DFT results

| Compound | Symmetry | Case | Theory | Remark | Smallest-magnitude principal value of the ¹¹B hyperfine tensor [MHz] | Boron-11 HFC principal value (second largest in magnitude) [MHz] | Largest-magnitude principal value of A(¹¹B) [MHz] | Core-polarization contribution to the ¹¹B isotropic hyperfine coupling constant [MHz] |
|---|---|---|---|---|---|---|---|---|
| h-boron nitride | P6_3/mmc, No. 194 | B_{N}, at the measured lattice, charge +1, spin 1/2, about C1 symmetry, nucleus: B with 3 B at 1.69 to 1.83 Å and 1 N at 1.77 Å, part of the defect and with the most spin | DFT-HSE06 | the state is in doubt; in a test radical the isotropic part was over 25% off the all-electron value | -20.4 | -20.8 | 79.5 | -43.1 |